| formula | space group | functional | ε2 at 3 eV excluding the intraband (Drude) term | ε2 at 5 eV excluding the intraband (Drude) term |
|---|---|---|---|---|
| Ga5Mg4Sc | #123 | r2SCAN meta-GGA | 16 | 2.8 |
| Ir8Ni2V | #12 | r2SCAN meta-GGA | 21 | 7.2 |
| IrPd2Sc4Zn | #166 | r2SCAN meta-GGA | 6.7 | 11 |
| Au4CaYZn2 | #123 | r2SCAN meta-GGA | 3.2 | 6.8 |